Calculated properties

We ran SevenNet-0 (machine-learned potential) on the (101) tetragonal AgAl4 surface (I4/mmm) (film 5.7 angstroms in thickness) and found that its surface energy per unit area is 0.70 J m-2.